Simulation summary

Task: estimate the HISS result for monoclinic CoBaTe₂O₈(100) surface (C2/m, No. 12) (d_slab = 8.5 Å).
Answer: calculated band gap 3.12 eV

Q: What does DFT-PBEsol give for the (11-20) surface of Ti2Ni3Cu (P-3m1) (4.1 Å film)?
A: The calculated band gap is 0.00 eV.

Q: What does DFT-HSE06 give for hexagonal MnNbAs(101̄0) surface (P6̄2m, No. 189) (d_slab = 5.6 Å) (remark: not the ground state)?
A: The calculated band gap is 0.00 eV.

Q: What does HSE12s give for monoclinic Ni₂MnPt₆Fe₃ (C2/m, No. 12) (remark: not the ground state)?
A: The calculated band gap is 0.00 eV.

Q: What does HSE12s+SOC give for hexagonal AuNbSe₂(101̄0) surface (P6₃/mmc, No. 194) (d_slab = 8.9 Å)?
A: The calculated band gap is 0.00 eV.

Q: What does DFT-HSE06 give for monoclinic TaCu₂LiSe₃S (Cm, No. 8)?
A: The calculated band gap is 2.55 eV.

Task: estimate the DFT-PBEsol result for hexagonal InAuHf(112̄0) surface (P6̄m2, No. 187) (d_slab = 7.0 Å).
Answer: calculated band gap 0.00 eV

Q: What does HISS+SOC give for the (100) surface of HgGeSe (P21/m) (3.9 Å film)?
A: The calculated band gap is 1.62 eV.

Task: estimate the TPSSh result for tetragonal UCs₂I₄Br₂ (I4/mmm, No. 139).
Answer: calculated band gap 1.65 eV

Q: What does MS1 give for monoclinic Hg₈Mg₂SeS₇Te₂ (C2, No. 5)?
A: The calculated band gap is 0.00 eV.

Q: What does mBEEF give for monoclinic PtSeTe(010) surface (P2₁/m, No. 11) (d_slab = 9.8 Å)?
A: The calculated band gap is 0.00 eV.

Task: estimate the DFT-HSE06 result for orthorhombic TaTlSe₃(001) surface (Pnma, No. 62) (d_slab = 22.1 Å).
Answer: calculated band gap 0.90 eV

Task: estimate the v2-sregTM result for trigonal Zr₂N (P3̄m1, No. 164).
Answer: calculated band gap 0.00 eV

Q: What does HISS give for monoclinic Sn₂Pt(010) surface (P2₁/c, No. 14) (d_slab = 13.1 Å)?
A: The calculated band gap is 0.00 eV.

Task: estimate the DFT-r2SCAN result for the (001) surface of Fe2Pt2Ni5 (C2/m) (18.7 Å film).
Answer: calculated band gap 0.00 eV

Task: estimate the v2-sregTM result for tetragonal RhCaSb₂(100) surface (P4/nmm, No. 129) (d_slab = 8.6 Å).
Answer: calculated band gap 0.00 eV